Calculated properties

| Crystal | Case | Theory | Unpaired electrons outside 4f shells (charge +2) | Unpaired electrons outside 4f shells (charge +1) | Unpaired electrons outside 4f shells (charge 0) | Unpaired electrons outside 4f shells (charge -1) |
|---|---|---|---|---|---|---|
| O1-NiO2 | substitutional Gd on the Ni site | r2SCAN+rVV10 with HSE06 band edges | 3 | 2 | 1 | 0.00 |